{"compound": "intermetallic Mg₂La₃In", "space_group": "P4/mmm", "method": "HISS", "DOS within ~0.2 eV of E_F [states/eV per atom]": 0.956}
{"compound": "Pd6Cu5Ge", "system": "(010) film, about 13 Å thick (on the ordered crystal's own axes), with Ag for the outermost Cu", "method": "GGA-PBEsol", "remark": "doubtful", "DOS within ~0.2 eV of E_F [states/eV per atom]": 0.272}
{"compound": "B19 TiPt", "space_group": "Pmma", "method": "MS0", "DOS within ~0.2 eV of E_F [states/eV per atom]": 0.834, "mean Fermi velocity ⟨v_F⟩ [10⁵ m/s]": 3.739}
{"compound": "CoAu2Zn5", "system": "(100) film, about 8 Å thick (on the ordered crystal's own axes), with Pt for the outermost Au", "method": "GGA-PBEsol", "DOS within ~0.2 eV of E_F [states/eV per atom]": 0.464}